DFT results

## a-SiO2 with 4.1 surface OH sites per nm², band of the antisymmetric Hf-O stretch of OH bonded to Hf (mixed with the motion of the slab's own bonds; one mode per cell) at the reacting site before the step O-H* + O-Hf(OH)3* → (O)2Hf(OH)2* + H2O (earlier: HfCl4 binds at O-H and loses Cl as HCl, then H2O replaces the grafted group's Cl with OH, releasing HCl (three times)), 1.5 nm² cell
rev-vdW-DF2 results
remark: one small patch, and a learned potential made the glass
average interatomic distance in the bonds that stretch: 1.937 Å